Calculated properties

V₂TiMoS₈ in Pmm2, Pb(V) (site 2 of 2), 1/4 substitution
functional: rVV10
electronic density of states near the Fermi level (within about 0.4 eV): 0.531 states/eV per atom
spin polarization near EF: 21.51 %
M_tot per cell: 2.523 Bohr magnetons
largest on-site spin moment: 0.947 Bohr magnetons

Ti₂ZnAl₃, (100) surface slab, approximately 8 Å thick, indexed in the ordered unit cell, with Ga on the outermost Al sites
functional: HSE06
electron work function: 4.2 eV

Cu₂SiSe₄ in I4̄2m, (101)-oriented surface, film thickness 14.2 Å
functional: r²SCAN
electronic density of states near the Fermi level (within about 0.2 eV): 0.729 states/eV per atom

ScIn2GaN4 in Cm, (010) surface, 6.4 Å film
functional: MACE-MPA-0 (machine-learned potential)
surface energy per unit area: 1.4 J/m2